At the DFT-r2SCAN level, Ru2ScTa (space group Fm-3m) shows a shear modulus of elasticity of 111 GPa and a modulus of elasticity in tension of 286 GPa. According to DFT-PBEsol, Ag5CaCd (space group I-4m2) has a shear modulus of elasticity of 26 GPa and a modulus of elasticity in tension of 70 GPa.